Simulation summary

| Crystal | Space group | Case | Functional | Result |
|---|---|---|---|---|
| α-quartz germanium dioxide | P3$_1$21 | hydrogen on the oxygen site (H$_{O}$) | hybrid DFT (HSE06) | nearest-neighbour distance d$_{NN}$ of H (neighbour: Ge), charge +1 1.51 Å; off-center distance of the H dopant, charge state +1 0.16 Å; nearest-neighbour distance d$_{NN}$ of H (neighbour: Ge), charge 0 1.71 Å; off-center distance of the H dopant, charge state 0 0.20 Å; nearest-neighbour distance d$_{NN}$ of H (neighbour: Ge), charge -1 1.53 Å; off-center distance of the H dopant, charge state -1 0.46 Å |
| cristobalite-like germanium diselenide | I$\bar{4}$2d | hydrogen on the selenium site (H$_{Se}$) | DD-RSH-CAM | nearest-neighbour distance d$_{NN}$ of H (neighbour: Ge), charge +1 1.53 Å; off-center distance of the H dopant, charge state +1 0.81 Å; nearest-neighbour distance d$_{NN}$ of H (neighbour: Ge), charge 0 1.80 Å; off-center distance of the H dopant, charge state 0 0.94 Å; nearest-neighbour distance d$_{NN}$ of H (neighbour: Ge), charge -1 1.54 Å; off-center distance of the H dopant, charge state -1 0.93 Å |
| orthorhombic germanium selenide | - | hydrogen on the selenium site (H$_{Se}$) | r²SCAN+rVV10 | nearest-neighbour distance d$_{NN}$ of H (neighbour: Ge), charge +1 1.77 Å; off-center distance of the H dopant, charge state +1 1.00 Å; nearest-neighbour distance d$_{NN}$ of H (neighbour: Ge), charge -1 1.67 Å; off-center distance of the H dopant, charge state -1 1.29 Å |